Calculated properties

Compound & System & Method & Remark & Activation energy for reaction out of the adsorbed state from the Arrhenius equation at 250 °C [eV] & lg(A/s⁻¹) for the forward reaction of the adsorbed reactant, T = 250 °C & log10 of the rate constant from the adsorbed state in s⁻¹ at 250 °C & Decadic logarithm of the reverse reaction rate constant, k in s⁻¹, at 250 °C & log10 of the reactive sticking probability at 250 °C \\
\hline
a-SiO$_{2}$ with a surface OH coverage of 4.1 per nm² & reaction O-H* + HfCl4 → O-HfCl3* + HCl at a full inhibitor layer of butyltrihydroxysilane (bound by Si(nBu)(OH)3 + H* → SiC4H11O2* + H2O; 2.8 per nm²), less one molecule per cell,, A = 1.45 nm², P = 10 Pa & transition-state theory on r2SCAN+rVV10 & not checked against measurements; one patch of a glass that a learned potential made; the slab has a lower form; the top may be a constrained point on the way into the layer; with estimated vibrations & 0.58 & 13.1 & 7.6 & 9.2 & 0.0 \\